{"formula": "a-HfO2 slab with 6.7 surface OH per nm²", "case": "reaction O-[C4H12NSi]* + Hf(NEtMe)4 → O-Hf(NEtMe)3* + [C4H12NSi]NEtMe (Hf(NEtMe)4 = tetrakis(ethylmethylamido)hafnium) at a full inhibitor layer of bis(dimethylamino)dimethylsilane (bound by SiMe2(NMe2)2 + H* → SiC4H12N* + C2H7N; 1.7 per nm²), in-plane cell area 1.19 nm²", "xc": "ωB97M-V//r2SCAN+rVV10", "remark": "not checked against measurements; a higher saddle may lie on the way; from a constrained structure, not a true saddle; one patch of a glass that a learned potential made; other bonds change too; the true top may be higher", "apparent activation energy relative to the separated reactants [eV]": 0.75}